Computed values

## solid Sn(C7H5O2)2(Me)2 (C7H5O2 has SMILES O=c1cccccc1[O-]), molecular solid crystallizing in P21/c, primitive cell containing 4 formula units
PBE0-D4//rev-vdW-DF2 results
remark: the same calculation in rev-vdW-DF2 missed its lab check on differences between like compounds; melting and decomposition are ignored; this method overstates metal-organics' vapor pressures, on average over tenfold
log10 of the vapor pressure in Pa (25 °C): -4.8
log10 of the vapor pressure in Pa (125 °C): 0.9
log10 of the vapor pressure in Pa (175 °C): 2.7
log10 of the vapor pressure in Pa (225 °C): 4.2
sublimation temperature at a vapor pressure of 1 Torr: 431 K

## BH₃* → BH₂* + H* on Mo(321) precovered with 3.6 N(CH₃)₂/nm², lateral cell area: 1.11 nm²
RPBE//rev-vdW-DF2 results
remark: not checked against measurements; the layer rearranges into a higher form than its reference, and a lower one may exist
reaction energy (each species adsorbed separately): -0.53 eV

## O-precovered Ru(0001) (0.25 ML, hcp sites, 2×2), surface Ru atom (bonded to 9 Ru, and to F of the adsorbate; 1.2 Å below the adsorbate-free surface's top heavy atom; one of 2 alike) beside intact adsorbed TiF4, coverage 0.99 × 10¹⁴ cm⁻²
r2SCAN on r2SCAN+rVV10 geometries results
remark: a bond of the surface opens
Bader charge of Ru (ground state): 0.19 e
Bader charge of Ru (with the core hole, counting its charge): -0.11 e
range of the initial-state Ru 3d5/2 shifts over the like atoms (highest less lowest): 0.17 eV

## α-Al₂O₃ (space group R3̄c), Zr-on-Al substitution neighboring a Si-on-Al substitution, charge -1, spin 1/2, about C1 symmetry, nucleus: Al with 6 O at 1.71 to 2.15 Å, 3.38 Å from the atom with the most spin
HSE06 results
remark: this charge is never the stable one; the isotropic part lacks core polarization
principal ²⁷Al hyperfine value (smallest in size): 15.2 MHz
principal ²⁷Al hyperfine value (middle in size): 15.6 MHz
principal ²⁷Al hyperfine value (largest in size): 18.5 MHz